Calculated properties

amorphous Al2O3 surface with an OH density of 7.2 nm⁻², reaction PH2(tBu) → PH(tBu)* + H* (PH2(tBu) = (tert-butyl)phosphine), 1.11 nm² cell by HSE06-D3(BJ)//r²SCAN+rVV10 (remark: r2SCAN+rVV10 missed its lab check on barriers; one patch of a glass that a learned potential made; the slab has a lower form) → barrier height measured from the adsorbed state 2.60 eV, saddle-point energy relative to the isolated reactants 1.53 eV
gas-phase reaction BBr3 + NH3 → BBr2(NH2) + HBr by ωB97M(2)//PBE0-D3(BJ) (remark: not checked against measurements; the barrier from the reactants' complex may be much higher) → apparent enthalpy barrier of the single step at 298 K, relative to infinitely separated reactants 3.4 kJ/mol